Within r²SCAN, M-type yttrium orthotantalate (remark: doubtful: it includes the strain energy of another functional's geometry) is found to have a relative energy vs. the P-4m2 polymorph of -232.7 meV per atom.